First-principles data

- reaction BH3(NH3)(g) + e⁻ → BH2(NH3)⁺(g) + H⁻(g) + e⁻: ωB97M-V//ωB97X-D3(BJ) (remark: not checked against measurements) thermochemical threshold energy at 0 K 9.15 eV
- the gas-phase ion-pair formation e⁻ + AlMe(SiMe3) → Al(SiMe3)⁺ + CH3⁻ + e⁻: ωB97M-V//ωB97X-D3(BJ) (remark: not checked against measurements) thermochemical threshold energy at 0 K 8.56 eV
- H-atom loss on electron ionization of gaseous GeH2(GeH3) (products: GeH(GeH3)⁺ + H + 2 e⁻): CCSD(T)//ωB97X-D3(BJ) (remark: not checked against measurements) thermochemical threshold energy at 0 K 10.77 eV
- dissociative ionization of gaseous RhOCl into RhO + Cl⁺ + 2 e⁻ by electron impact: B2GP-PLYP-D3(BJ)//ωB97X-D3(BJ) (remark: not checked against measurements) thermochemical threshold energy at 0 K 16.14 eV
- the gas-phase dissociative electron attachment e⁻ + SiH3F → SiH2F + H⁻: CCSD(T)//ωB97X-D3(BJ) (remark: not checked against measurements) thermochemical threshold energy at 0 K 3.29 eV
- dissociative ionization of gaseous Ge2H4 into GeH2GeH + H⁺ + 2 e⁻ by electron impact, parent molecule: digermene: PBE0-D3(BJ)//ωB97X-D3(BJ) (remark: not checked against measurements) thermochemical threshold energy at 0 K 16.34 eV
- the gas-phase dissociative electron attachment e⁻ + Co(MeCp)(CO) → Co(CO)⁻ + MeCp: PBE0-D3(BJ)//ωB97X-D3(BJ) (remark: not checked against measurements) thermochemical threshold energy at 0 K 2.96 eV
- reaction BOI(g) + e⁻ → BI⁺(g) + O⁻(g) + e⁻: CCSD(T)//ωB97X-D3(BJ) (remark: not checked against measurements) thermochemical threshold energy at 0 K 16.23 eV